Calculated properties

According to GGA-PBEsol, a neutral Fe interstitial defect (Fe_i) in rock-salt indium monoarsenide (32-atom cell, In-rich) (remark: doubtful) has a defect formation energy of -0.71 eV.
At the HSE06+D3(BJ) level, W2Mo3S2Se8 [Cm] (remark: doubtful) shows an electron effective mass m* of 0.60 m_0.